Calculated properties

| Compound | Space group | Case | Theory | Remark | Result |
|---|---|---|---|---|---|
| YCoGa5 | P4/mmm | - | DFT-PBE | - | density of states within about 0.4 eV of the Fermi energy 0.340 states/eV per atom |
| hexagonal AlHf4ScN2 | P-6m2, no. 187 | - | DFT-PBE | - | density of states within about 0.4 eV of the Fermi energy 0.620 states/eV per atom |
| hexagonal HfSSe | P-6m2, no. 187 | neutral missing hafnium atom (VHf) (next to 6 Se), 24-atom cell | DFT-PBE | - | density of states within about 0.4 eV of the Fermi energy 0.297 states/eV per atom |
| PdNi7Ge4Si4 | Pm | In substituting for Ge (site 2 of 4), 25% In | AM05 | - | density of states within about 0.4 eV of the Fermi energy 0.312 states/eV per atom |
| rhombohedral Ni3Mg3As4 | R3m, no. 160 | aluminum at the magnesium position (AlMg), 1 in 9 | DFT-r2SCAN | - | density of states within about 0.4 eV of the Fermi energy 0.421 states/eV per atom |
| tetragonal Sn4RuMg | I4/mcm, no. 140 | platinum at the ruthenium position (PtRu), 1 in 4 | DFT-PBEsol | doubtful | density of states within about 0.4 eV of the Fermi energy 0.355 states/eV per atom |
| Ga4P3N | P-43m | - | DFT (LDA) | - | density of states within about 0.4 eV of the Fermi energy 0.041 states/eV per atom; GaP–GaN mixing energy (F-43m endmembers as reference) 160.0 meV/atom |
| trigonal Sn2Si3C4Ge | P3m1, no. 156 | - | PBE+D3 | - | density of states within about 0.4 eV of the Fermi energy 0.098 states/eV per atom |
| B2 AlIr | Pm-3m, no. 221 | germanium at the aluminum position (GeAl), 6.25% Ge | DFT-r2SCAN | doubtful | density of states within about 0.4 eV of the Fermi energy 0.332 states/eV per atom |
| trigonal Hf2CN | P-3m1, no. 164 | neutral missing hafnium atom (VHf), 36-atom cell | DFT-PBEsol | - | density of states within about 0.4 eV of the Fermi energy 0.301 states/eV per atom |
| trigonal MoSTe | P3m1, no. 156 | - | r2SCAN+rVV10 | - | density of states within about 0.4 eV of the Fermi energy 0.090 states/eV per atom |
| cubic tantalum metal | Im-3m, no. 229 | tungsten substitutional (WTa), 1 in 32 | DFT-PBEsol | - | density of states within about 0.4 eV of the Fermi energy 1.230 states/eV per atom |
| tetragonal AuNa2 | I4/mcm, no. 140 | tungsten at the sodium position (WNa), 1 in 16 | DFT-PBE | - | density of states within about 0.4 eV of the Fermi energy 0.378 states/eV per atom |
| GaAlPSb | R3m | - | DFT-PBE | - | density of states within about 0.4 eV of the Fermi energy 0.053 states/eV per atom |
| tetragonal NbHfCN | P4/mmm, no. 123 | neutral missing hafnium atom (VHf), under +1.5% of biaxial strain in the (001) plane (on the ordered crystal's own axes), 32-atom cell | DFT-PBE | - | density of states within about 0.4 eV of the Fermi energy 0.334 states/eV per atom |
| Si3Ge | Cc | - | DFT (LDA) | - | density of states within about 0.4 eV of the Fermi energy 0.135 states/eV per atom; ΔH_mix from the Ia-3 end members Si and Ge 11.01 meV/atom |